{"compound": "adsorbed CH3OH splitting into adsorbed CH3 and OH on Mo(110) predosed with 2.3 (Cp) per nm²", "system": "1.75 nm² cell", "method": "RPBE//rev-vdW-DF2", "E_a,rev (from separately adsorbed products) [eV]": 2.37}
{"compound": "reaction AlH(CH3)2* → AlH(CH3)* + CH3* on the Al/Ni termination of NiAl(110) precovered by Cl at 7.5 per nm²", "system": "0.94 nm² cell", "method": "rev-vdW-DF2", "remark": "this method missed its lab check on clean surfaces' barriers", "E_a,rev (from separately adsorbed products) [eV]": 0.78, "transition-state energy relative to the gas-phase reactant [eV]": -1.29, "coverage-induced shift of the transition-state energy from its clean-surface value, both relative to the gas phase [eV]": 0.11}